compound & space group & system & method & remark & result \\
\hline
Hg$_3$STe$_2$ & I$\bar{4}$m2 & arsenic substitutional on sulfur (As$_{S}$), 1 of 5 replaced & r2SCAN & doubtful & total spin magnetic moment of the cell 0.499 μB; maximum spin magnetic moment on a single atom 0.083 μB \\
FePt$_3$ & P6$_3$/mmc & neutral platinum vacancy (V$_{Pt}$), supercell of 24 atoms & HISS & doubtful & total spin magnetic moment of the cell 30.36 μB \\
Al2PAs & P1 & neutral H interstitial, 32-atom cell & HSE06 & doubtful & total spin magnetic moment of the cell 0.994 μB \\
rubidium iodate (RbIO$_3$) & Pmn2$_1$ & phosphorus substitutional on oxygen (P$_{O}$) (2-fold site), 1 of 24 replaced & SOGGA11 & - & total spin magnetic moment of the cell 1 μB; maximum spin magnetic moment on a single atom 0.362 μB \\
indium sulfide (In$_2$S$_3$) & Pbam & phosphorus substitutional on sulfur (P$_{S}$) (site 2 of 3), 1 of 24 replaced & r2SCAN+D3(BJ)-ATM & - & total spin magnetic moment of the cell 1 μB; maximum spin magnetic moment on a single atom 0.456 μB \\
chalcopyrite copper aluminum diselenide & - & tin substitutional on selenium (Sn$_{Se}$), 1 of 16 replaced & r2SCAN+D3(BJ) & doubtful & total spin magnetic moment of the cell 0.222 μB; maximum spin magnetic moment on a single atom 0.042 μB \\
HgO & P3221 & Co substituting for Hg, 16.7% Co & vdW-DF-C09 & doubtful: the moment doesn't fit the electron count, so bands are partly filled on this k-mesh & total spin magnetic moment of the cell 3.16 μB; maximum spin magnetic moment on a single atom 2.539 μB \\
defect chalcopyrite zinc aluminum telluride & - & iron substitutional on zinc (Fe$_{Zn}$), 1 of 5 replaced & r2SCAN & - & total spin magnetic moment of the cell 4 μB; maximum spin magnetic moment on a single atom 3.368 μB \\
ordered Ga$_{0.5}$Al$_{0.5}$BN$_2$ & P3m1 & germanium substitutional on gallium (Ge$_{Ga}$) (site 1 of 2), 25% Ge doping & PBEsol & doubtful: the moment doesn't fit the electron count, so bands are partly filled on this k-mesh & total spin magnetic moment of the cell 0.827 μB; maximum spin magnetic moment on a single atom 0.154 μB \\
W$_2$MoSe$_2$Te$_4$ & P$\bar{6}$m2 & neutral tungsten self-interstitial (W$_{i}$), supercell of 36 atoms & r2SCAN & doubtful: the moment doesn't fit the electron count, so bands are partly filled on this k-mesh & total spin magnetic moment of the cell 0.889 μB; maximum spin magnetic moment on a single atom 0.195 μB \\
Cs$_2$CaCl$_2$I$_2$ & I4/mmm & selenium substitutional on iodine (Se$_{I}$), 1 of 10 replaced & r2SCAN+D3(BJ) & - & total spin magnetic moment of the cell 1 μB; maximum spin magnetic moment on a single atom 0.718 μB \\
LiNbO3-type nickel titanate & - & antimony substitutional on nickel (Sb$_{Ni}$), 1 of 8 replaced & r2SCAN & not the ground state & total spin magnetic moment of the cell 13 μB; maximum spin magnetic moment on a single atom 1.627 μB \\